a-Al2O3 (7.2 OH/nm²), reaction O-H* + WF6 → O-WF5* + HF at a full inhibitor layer of bis(dimethylamino)dimethylsilane (bound by SiMe2(NMe2)2 + H* → SiC4H12N* + C2H7N; 1.8 per nm²), less one molecule per cell,, simulation cell cross-section 1.11 nm² by optB88-vdW//r2SCAN+rVV10 (remark: not checked against measurements; one patch of a glass that a learned potential made; the slab has a lower form) -> ΔE‡ relative to the separated reactants -0.24 eV, barrier height measured from the adsorbed state 0.67 eV, change in transition-state energy on inhibition, inhibited minus uninhibited, most favourable site on each surface 0.38 eV
a free-standing (011) film of 8 cation layers cut from polar orthorhombic (Pca21) HfO2, polar axis c, with 1 × (O²⁻ added on the positive face and O²⁻ taken off on the negative face) per 37 Å² cell by r2SCAN+rVV10 (remark: not checked against measurements; it may have no barrier to the lower form; only metastable) -> distance between cation planes 7 and 8, counting from the positively polarised side 1.691 angstrom